Simulation summary

r²SCAN, of the electrons alone, at long wavelengths predicts that CsLi2BAs2 in I4/mmm has an optical anisotropy Δn of 0.860 and a n of 2.435.